Calculated properties

OH-terminated amorphous SiO2 (4.1 OH nm⁻²), reaction CH3O3S* + H* → MeSO3H at a full inhibitor layer of methanesulfonic acid (bound by MeSO3H + OH* → CH3SO3* + H2O; 3.4 per nm²), 1.45 nm² supercell by transition-state theory on rev-vdW-DF2//r2SCAN+rVV10 (remark: r2SCAN+rVV10 missed its lab check on layers' densities and losses; one patch of a glass that a learned potential made; the products lie above the transition state; the slab has a lower form) => Arrhenius activation energy of the forward reaction (250 °C) 0.88 eV, log10 of the rate constant of the forward reaction in s⁻¹ (250 °C) 3.6
OH-terminated amorphous HfO2 (6.7 OH nm⁻²), reaction C6H6N* + H* → aniline at a full inhibitor layer of aniline (bound by aniline + OH* → C6H6N* + H2O; 4.2 per nm²), 1.19 nm² supercell by transition-state theory on rev-vdW-DF2//r2SCAN+rVV10 (remark: r2SCAN+rVV10 missed its lab check on layers' densities and losses; a higher saddle may lie on the way; an unconfirmed saddle; one patch of a glass that a learned potential made; with estimated vibrations) => Arrhenius activation energy of the forward reaction (250 °C) 0.67 eV, log10 of the rate constant of the forward reaction in s⁻¹ (250 °C) 7.0, log10 of the reverse rate constant in s⁻¹ (250 °C) 2.7
amorphous Si3N4 film surface with NH2 and NH site densities of 4.3 and 4.3 nm⁻², respectively, reaction C2H3O2* + H* → AcOH at a full inhibitor layer of acetic acid (bound by AcOH + NH2* → C2H3O2* + NH3; 4.3 per nm²), 1.16 nm² supercell by transition-state theory on rev-vdW-DF2//r2SCAN+rVV10 (remark: r2SCAN+rVV10 missed its lab check on layers' densities and losses; a higher saddle may lie on the way; its edge-sharing tetrahedra may be unusually reactive; one patch of a glass that a learned potential made; the saddle may be that of another motion; the slab has a lower form) => Arrhenius activation energy of the forward reaction (250 °C) 2.08 eV, log10 of the rate constant of the forward reaction in s⁻¹ (250 °C) -7.5, log10 of the reverse rate constant in s⁻¹ (250 °C) 10.4
OH-terminated amorphous Al2O3 (7.2 OH nm⁻²), reaction C4H10O3P* + H* → BuPO3H2 at a full inhibitor layer of butylphosphonic acid (bound by BuPO3H2 + OH* → PC4H10O3* + H2O; 5.4 per nm²), 1.11 nm² supercell by transition-state theory on ωB97M-V//r2SCAN+rVV10 (remark: r2SCAN+rVV10 missed its lab check on layers' densities and losses; a higher saddle may lie on the way; one patch of a glass that a learned potential made; the slab has a lower form) => Arrhenius activation energy of the forward reaction (250 °C) 1.15 eV, log10 of the rate constant of the forward reaction in s⁻¹ (250 °C) 1.9